First-principles data

We ran DD-PBE0 on HSE06 geometries on the carbon-fluorine pair (C_{O}–F_{O}) in o-HfO₂ [#29] (charge 0, spin 1/2, on the O site with 3 Hf at a mean 2.10 Å and the O site with 4 Hf at a mean 2.18 Å, about C1 symmetry, nucleus: Hf with 6 O at 2.04 to 2.29 Å and 1 C at 2.23 Å, 2.23 Å from the atom with the most spin) (remark: this charge is never the stable one; the electron may be partly the host's own) and found that its ∫(ρ↑ − ρ↓) dV over the atom's Voronoi cell is 0.051 electrons.
We ran HSE06 on the carbon-vacancy pair (C_{N}–Va_{B}) in c-BN (charge 0, spin 1, about C3v symmetry, nucleus: B with 4 N at 1.53 to 1.58 Å, 1.53 Å from the atom with the most spin, mean of 3 alike) and found that its ∫(ρ↑ − ρ↓) dV over the atom's Voronoi cell is -0.006 electrons, its Ns↑ − Ns↓ in the atom's PAW sphere is -0.004 electrons and its p-orbital spin population in the atom's PAW sphere is -0.011 electrons.
We ran r2SCAN on HSE06 geometries on Si on C's site next to interstitial O in 4H-SiC [P63mc] (4H polytype, charge -1, spin 1/2, on the hexagonal site of C, about Cs symmetry, nucleus: Si with 3 C at 1.86 to 1.89 Å and 1 Si at 2.22 Å, 2.22 Å from the atom with the most spin) (remark: this charge is never the stable one) and found that its ∫(ρ↑ − ρ↓) dV over the atom's Voronoi cell is 0.177 electrons.
We ran HSE06 on the nitrogen-yttrium pair (N_{O}–Y_{Hf}) in ordered Hf₀.₅Zr₀.₅O₂ [#7] (polar orthorhombic phase, Hf and Zr in alternate (001) planes, charge +3, spin 1/2, on the O site with 2 Hf and 1 Zr at a mean 2.11 Å, about C1 symmetry, nucleus: Hf with 7 O at 2.07 to 2.34 Å, 3.19 Å from the atom with the most spin) and found that its ∫(ρ↑ − ρ↓) dV over the atom's Voronoi cell is 0.008 electrons, its Ns↑ − Ns↓ in the atom's PAW sphere is 0.001 electrons, its p-orbital spin population in the atom's PAW sphere is 0.001 electrons and its integrated d spin density inside the atomic PAW sphere is 0.004 electrons.
We ran r2SCAN on HSE06 geometries on niobium at the gallium position (Nb_{Ga}) in wurtzite GaN [#186] (charge 0, spin 1, about C3v symmetry, nucleus: Nb with 4 N at 2.06 to 2.16 Å, part of the defect and with the most spin) and found that its ∫(ρ↑ − ρ↓) dV over the atom's Voronoi cell is 1.469 electrons.
When interstitial C in diamond-cubic Ge [Fd-3m] (at the measured lattice, charge +1, spin 1/2, about C2v symmetry, nucleus: Ge with 4 Ge at 2.43 to 2.45 Å, 7.04 Å from the atom with the most spin, mean of 4 alike) is calculated with DD-PBE0 on HSE06 geometries, the ∫(ρ↑ − ρ↓) dV over the atom's Voronoi cell is 0.004 electrons.
When the nitrogen-sulfur pair (N_{As}–S_{As}) in ZB AsGa (charge 0, spin 1/2, about Cs symmetry, nucleus: Ga with 1 N at 2.08 Å, 2 As at 2.55 Å and 1 S at 2.72 Å, with the most spin) is calculated with HSE06 (remark: this charge is never the stable one; probably depends on the cell's size), the ∫(ρ↑ − ρ↓) dV over the atom's Voronoi cell is 0.228 electrons, the Ns↑ − Ns↓ in the atom's PAW sphere is 0.154 electrons, the p-orbital spin population in the atom's PAW sphere is 0.040 electrons and the integrated d spin density inside the atomic PAW sphere is 0.008 electrons.
When the zinc-hydrogen pair (Zn_{Sn}–Hᵢ) in tetragonal rutile O₂Sn (charge 0, spin 1/2, about C1 symmetry, nucleus: Sn with 6 O at 1.99 to 2.16 Å, 2.16 Å from the atom with the most spin) is calculated with PBEsol on HSE06 geometries, the ∫(ρ↑ − ρ↓) dV over the atom's Voronoi cell is -0.006 electrons.
We ran HSE06 on iridium at the zirconium position (Ir_{Zr}) in monoclinic O₂Zr (charge +3, spin 2, about C1 symmetry, nucleus: Ir with 6 O at 1.86 to 2.00 Å, part of the defect and with the most spin) and found that its ∫(ρ↑ − ρ↓) dV over the atom's Voronoi cell is 1.621 electrons, its Ns↑ − Ns↓ in the atom's PAW sphere is 0.086 electrons, its p-orbital spin population in the atom's PAW sphere is 0.011 electrons and its integrated d spin density inside the atomic PAW sphere is 1.635 electrons.
When the sulfur-vacancy pair (S_{P}–Va_{In}) in ZB InP (charge 0, spin 1, about Cs symmetry, nucleus: P with 3 In at 2.52 to 2.53 Å, 3.99 Å from the atom with the most spin) is calculated with DD-PBE0 on HSE06 geometries (remark: the ground state is unsure), the ∫(ρ↑ − ρ↓) dV over the atom's Voronoi cell is 0.085 electrons.
When the magnesium-carbon pair (Mg_{C}–Cᵢ) in cubic diamond (C) (charge -1, spin 1/2, about Cs symmetry, nucleus: C with 4 C at 1.49 to 1.56 Å, 2.25 Å from the atom with the most spin, mean of 2 alike) is calculated with r2SCAN on HSE06 geometries, the ∫(ρ↑ − ρ↓) dV over the atom's Voronoi cell is 0.031 electrons.
We ran r2SCAN on HSE06 geometries on Mo on Al's site in wurtzite AlN [P63mc] (charge +2, spin 1/2, about Cs symmetry, nucleus: Mo with 4 N at 1.88 to 1.95 Å, part of the defect and with the most spin) and found that its ∫(ρ↑ − ρ↓) dV over the atom's Voronoi cell is 0.749 electrons.
When vanadium (V, which isn't a vacancy) on Mg's site in MgO [Fm-3m] (charge +1, spin 1, about D4h symmetry, nucleus: V with 6 O at 2.02 to 2.08 Å, part of the defect and with the most spin) is calculated with DD-PBE0 on HSE06 geometries, the ∫(ρ↑ − ρ↓) dV over the atom's Voronoi cell is 1.860 electrons.
We ran PBEsol on HSE06 geometries on platinum at the gallium position (Pt_{Ga}) in cubic GaP (charge -2, spin 1/2, about Cs symmetry, nucleus: P with 4 Ga at 2.36 to 2.38 Å, 6.03 Å from the atom with the most spin) and found that its ∫(ρ↑ − ρ↓) dV over the atom's Voronoi cell is 0.016 electrons.
We ran HSE06 on silver at the aluminum position (Ag_{Al}) in α-Al₂O₃ [#167] (charge 0, spin 1, about C3 symmetry, nucleus: Ag with 6 O at 2.04 to 2.13 Å, part of the defect and with the most spin) and found that its ∫(ρ↑ − ρ↓) dV over the atom's Voronoi cell is 0.849 electrons, its Ns↑ − Ns↓ in the atom's PAW sphere is -0.010 electrons, its p-orbital spin population in the atom's PAW sphere is -0.011 electrons and its integrated d spin density inside the atomic PAW sphere is 0.887 electrons.
When the aluminum-sodium pair (Al_{Si}–Naᵢ) in quartz (O₂Si) [#154] (charge -1, spin 1/2, about C1 symmetry, nucleus: Si with 4 O at 1.65 to 1.78 Å, with the most spin) is calculated with HSE06 (remark: this charge is never the stable one), the ∫(ρ↑ − ρ↓) dV over the atom's Voronoi cell is 0.554 electrons, the Ns↑ − Ns↓ in the atom's PAW sphere is 0.111 electrons, the p-orbital spin population in the atom's PAW sphere is 0.116 electrons and the integrated d spin density inside the atomic PAW sphere is 0.025 electrons.